DFT results

Formula  Case  Functional  Remark  Result
Mo(110) surface with a 1/2 ML (2×1) oxygen overlayer in threefold sites  surface O atom (bonded to 3 Mo, and to Al of the adsorbate; 0.2 Å above the adsorbate-free surface's top heavy atom; one of 2 alike) beside reacted AlEt3 (split into C4H10Al (on O) and C2H5 (on Mo)), coverage 0.89 per nm²  PBEsol ΔSCF on r2SCAN+rVV10 geometries  its lab check passed, but had no case like this; other products may be lower  O 1s binding energy (referenced to the Fermi level, calibrated to one measured line) 531.02 eV
gaseous bis(acetylacetonato)platinum (Pt(acac)2)  O atom (bonded to C and Pt; one of 4 alike), isolated molecule  HSE06 ΔSCF on r2SCAN+rVV10 geometries  its lab check passed, but lacked some of these elements  O 1s binding energy (referenced to the vacuum level, calibrated to one measured line) 537.37 eV; O 1s BE shift from O with 2 bonded H neighbors in H2O vapor -2.53 eV
bare, unpassivated amorphous Al2O3  surface O atom (bonded to 2 Al, and to Al of the adsorbate; 0.1 Å above the adsorbate-free surface's top heavy atom; one of 2 alike) beside reacted AlMe3 (split into C2H6Al (on Al and O) and CH3 (on Al)), coverage 0.90 per nm²  HSE06 ΔSCF on r2SCAN+rVV10 geometries  its lab check passed, but had no case like this; one small patch, and a learned potential made the glass; other products may be lower  O 1s core-level binding energy (CLBE, from the surface's pre-adsorption vacuum level, aligned to one measured peak) 537.26 eV; O 1s chemical shift referenced to the substrate's own O 1s line 0.44 eV
amorphous InGaZnO4 with a surface OH density of 6.9 nm⁻²  O atom (bonded to C; accepting an H bond from O) of intact adsorbed CO2, coverage 0.86 per nm²  HSE06 ΔSCF on r2SCAN+rVV10 geometries  its lab check passed, but had no case like this; one small patch, and a learned potential made the glass; the surface is metastable, as it has a lower form; at best metastable, as a reacted form is lower; a bond of the surface opens  O 1s core-level binding energy (CLBE, from the surface's pre-adsorption vacuum level, aligned to one measured peak) 536.17 eV; O 1s chemical shift referenced to the substrate's own O 1s line 1.63 eV
bixbyite-phase In2O3(111) after hydroxylation, with 3.4 OH/nm² in bridging positions  surface O atom (bonded to 4 In; 2.2 Å below the surface's top heavy atom; one of 3 alike)  HSE06 ΔSCF on r2SCAN+rVV10 geometries  -  O 1s binding energy (referenced to the vacuum level, calibrated to one measured line) 533.52 eV; O 1s chemical shift referenced to the substrate's own O 1s line -0.30 eV
(101) surface of α-cristobalite SiO2 with a single-silanol density of 4.9 nm⁻²  surface O atom (bonded to H and Si, and to Hf of the adsorbate; 0.2 Å below the adsorbate-free surface's top heavy atom) beside the adsorbed product of the step B-O-H* + Hf(NMe2)4 → B-O-Hf(NMe2)3* + HNMe2 (earlier: BCl3 binds at O-H and loses Cl as HCl, then H2O replaces the grafted group's Cl with OH, releasing HCl (twice)), coverage 0.61 per nm²  HSE06 ΔSCF on r2SCAN+rVV10 geometries  its lab check passed, but had no case like this; the product may have lower forms  O 1s core-level binding energy (CLBE, from the surface's pre-adsorption vacuum level, aligned to one measured peak) 538.68 eV; O 1s chemical shift referenced to the substrate's own O 1s line 0.72 eV
fluorinated rutile GeO2(110) with terminal and bridging F coverages of 5.6 and 5.6 nm⁻²  surface O atom (bonded to 3 Ge; 3.1 Å below the surface's top heavy atom; one of 6 alike)  r2SCAN ΔSCF on r2SCAN+rVV10 geometries  its lab check passed, but had no case like this  O 1s binding energy (referenced to the vacuum level, calibrated to one measured line) 539.74 eV; O 1s chemical shift referenced to the substrate's own O 1s line 0.43 eV; initial-state component of the O 1s binding energy shift with respect to the substrate line 0.24 eV; relaxation contribution to the O 1s chemical shift with respect to the substrate peak 0.19 eV
bare Ru(0001) slab  O atom (bonded to C and Si, and to Ru of the surface; one of 3 alike) of intact adsorbed Si(OEt)4, coverage 0.99 per nm²  RPBE ΔSCF on r2SCAN+rVV10 geometries  its lab check passed, but had no case like this; the hole is probably overscreened in this small cell  O 1s binding energy (referenced to the Fermi level, calibrated to one measured line) 533.06 eV
(111)-oriented CoSi2 with a bare surface ending in the atomic planes Si, Co, Si  O atom (bonded to H and C, and to Si of the surface) of intact adsorbed MeOH, coverage 0.91 per nm²  PBEsol ΔSCF on r2SCAN+rVV10 geometries  its lab check passed, but had no case like this  O 1s binding energy (referenced to the Fermi level, calibrated to one measured line) 534.20 eV
Si(111), with one H on each top Si atom  O atom (in H2O4Ru; bonded to H and Ru, and to Si of the surface; one of 2 alike) of reacted RuO4 (split into Ru (on Si), 2 × OH (with H from the slab, on Si) and 2 × O (on Si)), coverage 0.87 per nm²  HSE06 ΔSCF on r2SCAN+rVV10 geometries  its lab check passed, but had no case like this; other products may be lower  O 1s core-level binding energy (CLBE, from the surface's pre-adsorption vacuum level, aligned to one measured peak) 537.40 eV
Al2O3 on Al0.25Ga0.75N(0001)  mean line of the regular O atoms inside the amorphous Al2O3 in a stack  PBEsol ΔSCF on HSE06 geometries  one small model of the interface; the glass has partly ordered  E_VBM(Al0.25Ga0.75N) − ECL(O 1s), calibrated to one measured line 529.88 eV
bare C54-phase TiSi2(001)  O atom (bonded to C; O-C 1.14 Å) of intact adsorbed W(CO)6, coverage 0.64 per nm²  RPBE ΔSCF on r2SCAN+rVV10 geometries  its lab check passed, but had no case like this; the thin slab distorts; the surface is metastable, as it has a lower form; at best metastable, as a reacted form is lower; a charge-transfer final state, so the main line may lie higher  O 1s binding energy (referenced to the Fermi level, calibrated to one measured line) 533.03 eV